Computed values

We ran r²SCAN+rVV10 on CsYHgSe3 (#63) and found that its ΔH_f is -1.47 eV/atom. When the (100) surface of Ru2TiGe (Fm-3m) is calculated with DFT-r2SCAN, the workfunction is 3.49 eV.